First-principles data

Zr2N2Te in No. 194, external pressure of 10 GPa by WC -> calculated E_gap 0.00 eV
SnSiC in Cm by HSE06 -> calculated E_gap 0.00 eV
RbIBr2 in R-3m, on the lattice of KIBr2 by HSE06 -> calculated E_gap 2.92 eV
MnFeNb2 in No. 225 by HSE06 -> calculated E_gap 0.00 eV
La3Zn2 in I4/mmm by WC -> calculated E_gap 0.00 eV
Zn6CdO7 in No. 160 by GAM -> calculated E_gap 0.58 eV
AlGa2InP4 in No. 111, (001) biaxial strain, ε∥ = +1%, ε⊥ = 0 by DD-r2SCANH -> calculated E_gap 2.15 eV
AlIn3As4 in No. 25 by r2SCAN -> calculated E_gap 0.60 eV
GaNiO3 in No. 194, biaxially strained by +0.5% in the (11-20) plane by HSEsol (remark: doubtful) -> calculated E_gap 1.76 eV
PdTa2Si2 in No. 71 by HISS -> calculated E_gap 0.00 eV
In4BAs2PSb2 in Cm, -0.8% biaxial strain in the (001) plane by HSE12s+SOC -> calculated E_gap 0.39 eV
Ba2InSbO6 in Fm-3m by r2SCAN -> calculated E_gap 1.66 eV
Zn3MgSe3Te in No. 156, biaxially strained by -0.5% in the (11-20) plane by HSE06 -> calculated E_gap 1.51 eV
PtMo5 in No. 65, at the lattice parameters of V5Pt by AM05 -> calculated E_gap 0.00 eV
Y4NO3 in Pm-3m by AM05 -> calculated E_gap 0.00 eV
GaInLi2O4 in No. 82 by DD-r2SCANH -> calculated E_gap 5.37 eV
Ga2B2P3Sb in No. 160 by vdW-DF2 -> calculated E_gap 0.36 eV
Zn3Ge3P3Sb2As in No. 8 by HSE06 -> calculated E_gap 0.47 eV
SrRuP in P4/nmm, -0.8% biaxial strain in the (001) plane by PBEsol -> calculated E_gap 0.00 eV
AlGaZn2Y in No. 44 by rMS-RPBEl -> calculated E_gap 0.00 eV
pyrite-type CdO2, biaxially strained by -2.4% in the (110) plane by r2SCAN -> calculated E_gap 1.89 eV
Al2GaScN4 in No. 65, biaxially strained by +1% in the (100) plane by HSE06 -> calculated E_gap 3.49 eV
SnC2N2O2 in No. 2 by MGGAC -> calculated E_gap 3.60 eV
Sc3In2N5 in No. 12 by LC-ωPBE -> calculated E_gap 7.19 eV
AlRbGeBr6 in No. 149 by HSE06 -> calculated E_gap 4.03 eV
SnCdCu2Se3Te in No. 8, biaxially strained by -1.5% in the (010) plane by r2SCAN (remark: doubtful: the gap is so narrow that the bands may be crossed or inverted) -> calculated E_gap 0.02 eV
Au4GeBi2S in No. 139 by HSE06 -> calculated E_gap 0.00 eV
tetragonal PbTiO3 in P4mm, +3% biaxial strain in the (100) plane by HSE06 -> calculated E_gap 3.17 eV
SnAu2Ag2Sb in No. 99 by PBEsol -> calculated E_gap 0.00 eV
ZnRuYSi2 in No. 119 by SCAN+rVV10 -> calculated E_gap 0.00 eV
Zn2NaRbP2 in No. 99 by HSE06 -> calculated E_gap 1.24 eV
Mg2SrNSb in No. 123 by PBE0-1/3 -> calculated E_gap 0.43 eV